{"formula": "I41/amd TiO₂ (anatase) as a freestanding (101) slab 4 cation layers thick", "case": "5 adsorbed H₂O per face in a 2×1 cell (39 Å²)", "xc": "one-shot HSE06 on r²SCAN+rVV10 orbitals and geometries", "remark": "not checked against measurements; some molecules are loosely bound and turn easily; sensitive to the arrangement of H", "ionization potential change ΔI compared with the bare slab (bulk valence band top to vacuum level, both faces averaged) [eV]": -0.79}
{"formula": "gas-phase ion-pair formation e⁻ + TaF4(OtBu) → TaF3(OtBu)⁺ + F⁻ + e⁻", "xc": "B2GP-PLYP-D3(BJ)//ωB97X-D3(BJ)", "remark": "not checked against measurements", "thermochemical threshold E_th(0 K) [eV]": 8.98}
{"formula": "O dangling bond on a single Si near the SiO₂/Si(001) interface (model 4)", "case": "7.4 Å into the a-SiO₂ from interface 1", "xc": "HSE06", "remark": "one site in one model; shallow levels aren't counted", "charge state of lowest formation energy with E_F at the silicon valence band edge [e]": 0.00, "stable charge state at the Si CBM [e]": -1}
{"formula": "Ir(111), with a quarter layer of O in fcc hollows (2×2)", "case": "etch step *Ir + *OH + HCl(g) → *Ir-Cl + H2O(g) (HCl turning OH into H2O; once the site has reacted with 1 HCl), surface area of 1.02 nm² per cell", "xc": "r²SCAN+rVV10", "remark": "not checked against measurements; a better way to the gas may need less; no saddle was found", "effective barrier including desorption, defined as the largest rise from any state to a later state [eV]": 1.12}
{"formula": "reaction Ru(dmbd)(CO)3(g) + 3 O2(g) → Ru(s) + 9 CO(g) + 5 H2(g)", "case": "dmbd: 2,3-dimethylbutadiene", "xc": "optB88-vdW//rev-vdW-DF2", "remark": "this method missed its lab check, putting depositions too far uphill", "ΔE_elec of reaction [eV]": -1.49, "ΔG_rxn (200 °C, each gas at 1 bar) [eV]": -9.60, "ΔG_rxn (300 °C, each gas at 1 bar) [eV]": -11.00, "ΔG_rxn (400 °C, each gas at 1 bar) [eV]": -12.41}
{"formula": "low-density a-InGaZnO₄ (ρ = 4.75 g/cm³)", "case": "O atom (bonded to 3 In; 3.08 Å from the defect) at an O vacancy (charge 0; the missing O was bonded to 3 In; nearest metals In at 1.8 Å, In at 1.9 Å, In at 2.3 Å, Ga at 3.2 Å and Zn at 3.6 Å)", "xc": "LAK on r²SCAN geometries", "remark": "such values missed their lab check; a learned potential made the glass", "¹⁷O quadrupole coupling constant (C_Q) [MHz]": 5.43}
{"formula": "(101)-oriented α-cristobalite SiO₂ with 4.9 single surface silanol groups per square nanometer", "case": "etch step (*O)3GeF + HCl(g) → (*O)2GeClF + *OH (HCl breaking the Ge-O back bond; Ge in place of the reacting Si atom), simulation cell of 1.63 nm²", "xc": "transition-state theory on rev-vdW-DF2//r²SCAN+rVV10", "remark": "r2SCAN+rVV10 missed its lab check on barriers", "common logarithm of the rate in s⁻¹ per empty site for crossing the barrier from the gas at 1 Torr and 25 °C": -7.2, "common logarithm of the rate in s⁻¹ per empty site for crossing the barrier from the gas at 1 Torr and 250 °C": -3.0, "common logarithm of the rate in s⁻¹ per empty site for crossing the barrier from the gas at 1 Torr and 600 °C": -0.8, "log10(k/s⁻¹) for barrier crossing from the adsorbed state at 25 °C": -1.5, "log10(k/s⁻¹) for barrier crossing from the adsorbed state at 250 °C": 4.0}
{"formula": "gas-phase dissociative electron attachment e⁻ + CaMe2 → CaMe⁻ + CH3", "xc": "CCSD(T)//ωB97X-D3(BJ)", "remark": "not checked against measurements", "thermochemical threshold E_th(0 K) [eV]": 1.20}
{"formula": "hydroxylated α-Al₂O₃(0001) slab carrying 15.3 bridging OH groups per square nanometer of surface", "case": "Cl atom (bonded to Si; accepting 2 H bonds from O; one of 2 alike) of intact adsorbed SiH2Cl2, coverage = 0.73/nm2", "xc": "r²SCAN on r²SCAN+rVV10 geometries", "remark": "a bond of the surface opens", "initial-state Bader charge of Cl (no core hole) [e]": -0.76, "Bader charge of Cl with the core hole (hole charge included) [e]": 0.01, "number of electrons gained by the adsorbate on core-hole formation from Bader analysis, which overestimates the charge transfer": 0.13}
{"formula": "bare Mo(110)", "case": "Ga atom (in C4H10Ga; bonded to 2 C, and to 4 Mo of the surface) of reacted GaEt3 (split into C4H10Ga (on Mo) and C2H5 (on Mo)), coverage 0.89 per nm²", "xc": "r²SCAN+rVV10", "remark": "other products may be lower", "Ga-C bond length (min) [Å]": 1.99, "maximum Ga–C bond length [Å]": 2.22, "shortest Ga–Mo_surf bond distance [Å]": 2.65, "max. Ga-Mo bond length (adsorbate-substrate) [Å]": 3.06, "height above the topmost non-hydrogen atom of the adsorbate-free surface [Å]": 2.1}
{"formula": "gaseous GeH3Et", "case": "name: ethylgermane", "xc": "B2GP-PLYP-D3(BJ)//ωB97X-D3(BJ)", "remark": "not checked against measurements", "vertical IP [eV]": 10.52, "IE_ad [eV]": 9.38}
{"formula": "2H-WSe₂", "sg": "P6₃/mmc", "case": "interstitial Na atom, Δμ_i = 0 for all elements, relative to the elemental phases", "xc": "rev-vdW-DF2 with HSE06 band edges", "remark": "a lower state may be missing; not checked against measurements", "formation energy for E_F in the middle of the band gap [eV]": 0.22, "thermodynamically stable charge state at E_F = E_VBM + E_g/2 [e]": 1}
{"formula": "gas-phase reaction SnEt4 + H2O → SnEt3(OH) + C2H6", "xc": "CCSD(T)//PBE0-D3(BJ)", "remark": "not checked against measurements", "ΔrH(298 K) [kJ mol⁻¹]": -50.7}
{"formula": "the aqueous cleavage of the Si-H bond of Si(OSiH3)3-H (a cluster model of silicon's native oxide) by HO2⁻ (keeping its O-O bond)", "case": "3 further explicit waters, etchant at 1 mol/L, associative path", "xc": "r²SCAN-D4/SMD//B3LYP-D4", "remark": "this method missed its lab check", "G(reactant complex) − G(separated reactants) at 25 °C [kJ mol⁻¹]": 25.1, "ΔG_TS1 relative to the sum of the isolated reactants (Si–O bond making, T = 25 °C) [kJ mol⁻¹]": 36.1, "G_rel of the intermediate (adduct, 25 °C, separated reactants as reference) [kJ mol⁻¹]": -1.9, "ΔG(separated reactants → TS2) for Si–H bond cleavage with transfer of H at 25 °C [kJ mol⁻¹]": 32.0, "Gibbs free energy change from the separated reactants to the product complex at 25 °C [kJ mol⁻¹]": -76.5}
{"formula": "Mg-doped orthorhombic Pbcn HfO₂ with 3.12% of cation sites doped and charge-compensating O vacancies on 1.56% of O sites", "case": "unstressed, disorder represented by a single Hf₃₁MgO₆₃ quasirandom cell", "xc": "r²SCAN", "remark": "not checked against measurements", "min(a_pc, b_pc, c_pc) [Å]": 4.906, "intermediate pseudocubic lattice parameter [Å]": 5.223, "pseudocubic long-axis length [Å]": 5.729}
{"formula": "single gas-phase pair of neutral Co and Tc atoms", "case": "lowest-energy electronic solution found, vs. two non-interacting atoms", "xc": "scalar-relativistic Hartree-Fock", "remark": "not checked against measurements", "two-body interaction energy at 0.25 Å separation [eV]": 11738.0, "two-body interaction energy at 0.3 Å separation [eV]": 7534.9, "two-body interaction energy at 0.35 Å separation [eV]": 5054.3, "two-body interaction energy at 0.4 Å separation [eV]": 3517.1, "two-body interaction energy at 0.45 Å separation [eV]": 2505.2, "two-body interaction energy at 0.5 Å separation [eV]": 1834.5}
{"formula": "p(2×2) asymmetric-dimer reconstruction of clean Si(100)", "case": "N atom (bonded to 2 N) of intact adsorbed benzotriazole, coverage = 0.85/nm2", "xc": "r²SCAN+rVV10", "min. N-N bond distance [Å]": 1.32, "longest N-N bond distance [Å]": 1.34, "height above the topmost non-hydrogen atom of the adsorbate-free surface [Å]": 2.0}
{"formula": "W_6 cluster on the clean AlN(10-10) surface", "case": "most stable cluster geometry obtained, surface reaction not included", "xc": "HSE06+D3(BJ)//r²SCAN+rVV10", "remark": "the same calculation in r2SCAN+rVV10 missed its lab check; a larger cell may hold a lower, longer shape; the program warned about an electronic state; the flat form isn't level", "binding energy per atom relative to isolated adatoms (positive = bound) [eV]": 2.38, "average energy per atom needed to remove all atoms of the cluster from the surface to vacuum as free atoms [eV]": 5.77, "reaction energy for dissociation into adsorbed fragments of 4 and 2 atoms [eV]": 3.87}
{"formula": "single gas-phase pair of neutral Ar and K atoms", "case": "lowest-energy electronic solution found, vs. two non-interacting atoms", "xc": "scalar-relativistic CCSD(T)", "remark": "not checked against measurements", "two-body interaction energy at 1.6 Å separation [eV]": 15.16, "two-body interaction energy at 1.8 Å separation [eV]": 7.863, "two-body interaction energy at 2 Å separation [eV]": 3.952, "two-body interaction energy at 2.2 Å separation [eV]": 1.951, "two-body interaction energy at 2.4 Å separation [eV]": 0.962, "two-body interaction energy at 2.6 Å separation [eV]": 0.484}
{"formula": "4H-SiC", "sg": "P63mc", "case": "Cu on Si's site, 4H polytype, charge +1, spin 1, on the hexagonal site of Si, about C1 symmetry, nucleus: Cu with 4 C at 2.00 to 2.02 Å, part of the defect, 2.01 Å from the atom with the most spin", "xc": "PBEsol on HSE06 geometries", "N↑ − N↓ in the atom's Voronoi cell [electrons]": 0.406}
{"formula": "IrCp(CO)2 adsorbed on Si-terminated IrSi(011) (axes b < a < c)", "xc": "rev-vdW-DF2", "remark": "this method missed its lab check on binding energies", "G_ads (harmonic), 10 Pa, 200 °C [eV]": -0.75, "G_ads (harmonic), 10 Pa, 300 °C [eV]": -0.44, "G_ads (harmonic), 10 Pa, 400 °C [eV]": -0.14}
{"formula": "perovskite-structured SrZrO₃", "case": "(001) film, biaxial ε_∥ = +2%, SG Pnma, pc axes a ≤ b", "xc": "PBEsol on r²SCAN+rVV10 geometries", "remark": "not checked against measurements", "average Born effective charge of Sr along the a axis [e]": 2.52, "average Born effective charge of Sr along the b axis [e]": 2.52, "average Born effective charge of Sr along the c axis [e]": 2.42, "average Born effective charge of Zr along the a axis [e]": 5.88, "average Born effective charge of Zr along the b axis [e]": 5.88, "average Born effective charge of Zr along the c axis [e]": 6.06}
{"formula": "gaseous SeO2F", "case": "name: fluorodioxoselenium", "xc": "r²SCAN-D4//ωB97X-D3(BJ)", "remark": "this method's mean absolute error is over its lab check's limit", "electron affinity E(optimized neutral) − E(optimized anion) [eV]": 4.11}
{"formula": "gas-phase dissociation SiF4(NHMe2)⁻ (in loosely held pieces) → SiF3(NHMe2) + F⁻", "xc": "ωB97M-V//ωB97X-D3(BJ)", "remark": "not checked against measurements; the ion is at best metastable; a dipole-bound anion wouldn't show in this basis", "ΔE of dissociation at 0 K [eV]": 2.91}
{"formula": "zinc-blende GeSi", "case": "Mn on the Ge site, chemically ordered model, uncharged defects at 1E20/cm³, 3 unpaired e⁻ per defect", "xc": "HSE06 (partly with r²SCAN force constants) + T-matrix and Boltzmann transport", "remark": "the same calculation in r2SCAN missed its lab check; leaves out scattering by the defect's spin or reorientation; rough, as its electronic state depends on the k-points; the real, disordered material conducts heat much less well", "mean phonon relaxation rate due to defect scattering at 0.5 THz [ns⁻¹]": 0.23, "mean phonon relaxation rate due to defect scattering at 1 THz [ns⁻¹]": 5.7, "mean phonon relaxation rate due to defect scattering at 1.5 THz [ns⁻¹]": 91, "mean phonon relaxation rate due to defect scattering at 2 THz [ns⁻¹]": 240, "mean phonon relaxation rate due to defect scattering at 3 THz [ns⁻¹]": 110, "mean phonon relaxation rate due to defect scattering at 4 THz [ns⁻¹]": 80}
{"formula": "amorphous In-Zn-O with In:Zn = 1:2", "case": "O atom (bonded to 3 In and 1 Zn at 1.98 to 2.15 Å), melt-quench model no. 1, without defects", "xc": "LAK on r²SCAN geometries", "remark": "such values missed their lab check; a learned potential made the glass", "¹⁷O quadrupole coupling constant (C_Q) [MHz]": 1.51}
{"formula": "a (001) superlattice of rutile TiO2 and SiO2", "case": "3 and 3 cation planes in turn, stress-free, space group Amm2, the ideal rutile cell's axes a ≤ b", "xc": "PBEsol", "remark": "not checked against measurements; the cell is polar, so this may be a frozen ferroelectric's response; undoped rutile TiO2 comes out much too soft", "P_ionic from formal oxidation states [μC cm⁻²]": 18.0}
{"formula": "the reaction MoOBr3* → MoBr3* + O* on Si-terminated tetragonal MoSi2(112)", "xc": "optB88-vdW//rev-vdW-DF2", "remark": "this method puts whole depositions too far uphill", "ΔE_r (each adsorbed species calculated separately) [eV]": -0.77}
{"formula": "process e⁻ + Zr(OH) → Zr⁻ + OH (DEA, gas phase)", "xc": "CCSD(T)//ωB97X-D3(BJ)", "remark": "not checked against measurements; an atom's spin-orbit lowering may be too small", "thermochemical threshold E_th(0 K) [eV]": 4.98}
{"formula": "product complex of the gas-phase ligand exchange Ir(acac)(CO)2 + BH3 → IrH(CO)2 + BH2OC(CH3)(CHC(CH3)(O))", "case": "singlet; acac: acetylacetonate", "xc": "ωB97X-D3(BJ)", "relative entropy at 298 K and 1 bar (vs. separated reactants) [J/(mol K)]": -141.9, "Ir···B separation in the additional bonding contact between the reactants [Å]": 2.79, "Mayer bond order (MBO) of the additional Ir–B bond linking the reactants": 0.15, "Ir···H separation in the additional bonding contact between the reactants [Å]": 1.77, "Mayer bond order (MBO) of the additional Ir–H bond linking the reactants": 0.25, "Hirshfeld charge of the first reactant fragment [e]": 0.07}
{"formula": "short-circuited Mo(110)/Pca2_1-Hf₀.₅Zr₀.₅O₂(001)/Mo(110) heterostructure", "case": "8 cation planes thick, ordered alloy, bcc Mo strained to fit the film, abrupt single-domain model, polarization counted from cubic fluorite, with W in place of all the outermost cations and 1 O added for each outermost cation at its top interface, polarized toward the top interface", "xc": "RPBE on r²SCAN+rVV10 geometries", "remark": "not checked against measurements", "electric field in the film perpendicular to the interfaces (positive in the polarisation direction) [MV/cm]": -1.5}
{"formula": "rutile SnO₂", "case": "As on the O site", "xc": "HSE06", "As–Sn nearest-neighbour bond length for charge 0 [Å]": 2.37, "displacement of As from the lattice site in charge state 0 [Å]": 0.48}